Computed values

Within DFT-PBEsol, scandium titanium nitride (ScTi3N4) in Pm-3m, no. 221 (remark: doubtful: it includes the strain energy of another functional's geometry) is found to have an enthalpy of mixing ΔH_mix from the Fm-3m end members ScN and TiN of 20.90 meV per atom.